Calculated properties

rhombohedral Sn2Pb3SSe4 (R3m), under biaxial strain of -4.5% in the (0001) plane; GAM; elastic strain energy 19.49 meV atom⁻¹; average in-plane normal stress (+ tensile, − compressive) -2.179 GPa